Calculated properties

| Compound | Symmetry | System | lab value | Method | Remark | Result |
|---|---|---|---|---|---|---|
| rutile iridium oxide | - | P_Ir, substituted fraction x = 1/8 | - | r2SCAN | - | lattice parameter a 4.460 Å; c-axis length 3.090 Å; mean dopant-site bond length (CN = 6) 1.763 Å; lattice volume change on a per-atom basis -3.436 % |
| Hf2NiSi3 | Fmmm | - | - | r2SCAN | - | lattice parameter a 7.235 Å; cell length b 7.661 Å; c-axis length 13.27 Å; mass density 9.031 g/cm³; mean NN distance 2.372 Å; mean interatomic distance between nickel and its 3 nearest neighbouring atoms 2.133 Å |
| Co2Ni | I41/amd | - | - | r2SCAN | - | lattice parameter a 3.523 Å; c-axis length 20.61 Å; mass density 9.173 g/cm³; mean NN distance 2.444 Å; separation of the closest pair of atoms 2.439 Å |
| rhombohedral Ti2InS | R3m | O_S, substituted fraction x = 1/7 | - | r2SCAN | - | lattice parameter a 3.322 Å; c-axis length 21.63 Å; mean dopant-site bond length (CN = 6) 2.139 Å; lattice volume change on a per-atom basis -2.627 % |
| hexagonal Pb7F12Br2 | P-6 | Sn_Pb (4-fold site), substituted fraction x = 1/14 | - | r2SCAN | - | lattice parameter a 10.38 Å; c-axis length 4.018 Å; mean dopant-site bond length (CN = 4) 2.225 Å; lattice volume change on a per-atom basis 0.694 % |
| monoclinic Fe4PtPd | P2/m | - | - | PBEsol | - | lattice parameter a 3.695 Å; cell length b 3.699 Å; c-axis length 5.884 Å; mass density 11.41 g/cm³; mean NN distance 2.585 Å; mean interatomic distance between palladium and its 12 nearest neighbouring atoms 2.638 Å |
| tetragonal Mg2CdZnS4 | I-42m | Ag_Cd, substituted fraction x = 1/5 | - | HSE06 | - | lattice parameter a 5.719 Å; c-axis length 11.01 Å; mean dopant-site bond length (CN = 4) 2.508 Å; lattice volume change on a per-atom basis -0.469 % |
| trigonal MgLaIr2Ge2 | P-3m1 | - | - | PBEsol | - | lattice parameter a 4.327 Å; c-axis length 6.869 Å; mass density 10.33 g/cm³; mean NN distance 2.677 Å; separation of the closest pair of atoms 2.499 Å |
| rhombohedral Y8P3Te4Se | R-3m | Zr_Y (next to 3 P and 3 Te), substituted fraction x = 1/16 | - | r2SCAN | - | lattice parameter a 8.250 Å; c-axis length 21.07 Å; mean dopant-site bond length (CN = 6) 2.915 Å; lattice volume change on a per-atom basis -1.026 % |
| monoclinic Ni6In2SnSb | P2 | Pb_In (site 2 of 2), substituted fraction x = 1/6 | - | r2SCAN | - | lattice parameter a 4.160 Å; cell length b 7.200 Å; c-axis length 5.160 Å; mean dopant-site bond length (CN = 8) 2.721 Å; lattice volume change on a per-atom basis 0.544 % |
| cubic K2NbRuO6 | Fm-3m | - | - | r2SCAN | - | lattice parameter a 7.861 Å |
| rutile-type zirconia | - | - | ZrO2 (phase not stated): density = 6.1 g/cm³ (ceramic, hot isostatically pressed) | HSE06 | - | lattice parameter a 4.857 Å; c-axis length 3.249 Å; mass density 5.340 g/cm³; mean NN distance 2.100 Å; mean interatomic distance between zirconium and its 6 nearest neighbouring atoms 2.101 Å |
| triclinic bismuth monobromide | P-1 | - | - | r2SCAN+D3(BJ) | - | lattice parameter a 4.246 Å; cell length b 7.086 Å; c-axis length 19.59 Å |
| C14 Laves phase BaMg2 | - | Ca_Ba, substituted fraction x = 1/12 | - | r2SCAN | - | lattice parameter a 6.617 Å; c-axis length 10.53 Å; mean dopant-site bond length (CN = 16) 3.842 Å; lattice volume change on a per-atom basis -1.414 % |
| orthorhombic Mn6Al11Tl | Amm2 | middle impurity pair | - | r2SCAN | not the ground state | lattice parameter a 7.580 Å; cell length b 11.32 Å; c-axis length 12.26 Å; closest separation of the Tl atom pair 3.744 Å |
| cubic NaBaHgBi | F-43m | - | - | HSE06 | - | lattice parameter a 8.160 Å; mass density 6.966 g/cm³; mean NN distance 3.534 Å; separation of the closest pair of atoms 3.534 Å |
| rhombohedral Li7TaO6 | R3 | - | - | r2SCAN | - | lattice parameter a 5.516 Å; c-axis length 14.57 Å |
| rhombohedral Hf4Ti3C2N5 | R3m | - | - | PBEsol | - | lattice parameter a 3.131 Å; c-axis length 53.24 Å |
| monoclinic In2Ga2PAs3 | C2 | Te_As (site 1 of 2), substituted fraction x = 1/12 | - | r2SCAN | - | lattice parameter a 13.00 Å; cell length b 5.906 Å; c-axis length 5.906 Å; mean dopant-site bond length (CN = 4) 2.795 Å; lattice volume change on a per-atom basis 2.717 % |
| monoclinic Mo2V2S3Se5 | Pm | - | - | r2SCAN+D3(BJ) | - | lattice parameter a 5.650 Å; cell length b 3.255 Å; c-axis length 12.47 Å |
| K2Li2RhO4 | C2/m | F substituting for O (3-fold site), 1 in 16 | - | r2SCAN | - | lattice parameter a 11.69 Å; cell length b 3.250 Å; c-axis length 5.951 Å; mean dopant-site bond length (CN = 3) 2.133 Å; lattice volume change on a per-atom basis 0.616 % |
| tetragonal Ta4Nb3W | P4/mmm | - | - | r2SCAN | - | lattice parameter a 3.279 Å; c-axis length 13.19 Å |
| rhombohedral In4Al2P3Sb2As | R3 | - | - | r2SCAN | - | lattice parameter a 7.311 Å; c-axis length 21.05 Å; mass density 4.727 g/cm³; mean NN distance 2.555 Å; mean interatomic distance between indium and its 4 nearest neighbouring atoms 2.664 Å |
| M-type gadolinium tantalate | - | F_O (4-fold site), 6.25% F doping | - | PBEsol | - | lattice parameter a 6.998 Å; cell length b 11.06 Å; c-axis length 5.083 Å; mean nearest-neighbor distance dNN of the dopant site 2.079 Å; lattice volume change on a per-atom basis 1.528 % |
| orthorhombic BaAg2In2 | Cmme | Zr_Ba, substituted fraction x = 1/6 | - | r2SCAN | - | lattice parameter a 6.786 Å; cell length b 6.721 Å; c-axis length 11.54 Å; lattice volume change on a per-atom basis -2.639 % |
| orthorhombic PdSn5 | Fmmm | Au_Pd, substituted fraction x = 1/4 | - | r2SCAN | - | lattice parameter a 9.402 Å; cell length b 9.461 Å; c-axis length 13.91 Å; mean dopant-site bond length (CN = 8) 2.950 Å; lattice volume change on a per-atom basis 1.454 % |
| orthorhombic Sr2Pt3Zn4In | C222 | - | - | PBEsol | - | lattice parameter a 5.875 Å; cell length b 5.911 Å; c-axis length 11.40 Å |
| tetragonal Ir4PtAl5 | P4/mmm | Ge_Al (next to 8 Ir), substituted fraction x = 1/20 | - | r2SCAN | - | lattice parameter a 2.915 Å; c-axis length 16.12 Å; mean dopant-site bond length (CN = 8) 2.583 Å; lattice volume change on a per-atom basis 0.403 % |
| triclinic PdCu4Ni2 | P-1 | - | - | r2SCAN | - | lattice parameter a 4.400 Å; cell length b 4.404 Å; c-axis length 4.417 Å; mass density 9.725 g/cm³; mean NN distance 2.493 Å; mean interatomic distance between copper and its 12 nearest neighbouring atoms 2.545 Å |
| tetragonal FeCoHfSi2 | I-4m2 | Mn_Co, substituted fraction x = 1/5 | - | PBEsol | - | lattice parameter a 3.744 Å; c-axis length 9.409 Å; mean dopant-site bond length (CN = 4) 2.267 Å; lattice volume change on a per-atom basis 0.634 % |
| orthorhombic Nb8As3P5 | Pmm2 | Sb_P (site 3 of 5), 10% Sb doping | - | r2SCAN | - | lattice parameter a 3.393 Å; cell length b 3.423 Å; c-axis length 23.30 Å; mean dopant-site bond length (CN = 6) 2.676 Å; lattice volume change on a per-atom basis 2.037 % |
| Ta2Ir6B | Fm-3m | Nb substituting for Ta, 1 in 8 | - | r2SCAN | - | lattice parameter a 7.995 Å; mean dopant-site bond length (CN = 12) 2.833 Å; lattice volume change on a per-atom basis 0.004 % |